HSE06 hybrid DFT predicts that a substitutional Sn impurity at the P site (Sn_P) in Al3GaP4 (space group P-43m, No. 215) (alloy with ordered site occupancies) (remark: a charge may not be stable; not checked against measurements) has a highest stable charge of 2 e.